Simulation summary

crystal, case, theory, remark, result
amorphous InGaZnO4 of low density (4.75 g/cm³), "In atom (bonded to 5 O; 3.09 Å from the defect) at an O vacancy (charge 0; the missing O was bonded to 1 Ga and 2 Zn; nearest metals Ga at 1.5 Å, Zn at 1.7 Å, Zn at 2.8 Å, In at 3.1 Å and Ga at 3.6 Å)", DFT (r2SCAN), not checked against measurements; a learned potential made the glass; with the core hole its sign may differ, "In 1s BE shift (initial state only) vs. mean In BE of the defect-free film 0.04 eV; In 1s BE shift (initial state only, same atom, defective minus pristine) -0.04 eV"
α-quartz SiO2(10-10) with 7.6 vicinal silanols per nm², "reaction O-H* + SiMe3(NMe2) → O-SiMe3* + HNMe2 (first ligand exchange), A = 1.31 nm² per surface cell", RPBE//r²SCAN+rVV10, r2SCAN+rVV10 missed its lab check on barriers; a barrierless path may exist; a higher saddle may lie on the way; a lower path may exist; the saddle covers only a later part of the step, activation energy relative to the initial point of the path 1.29 eV; relative energy of the transition state (zero = separated reactants) 1.43 eV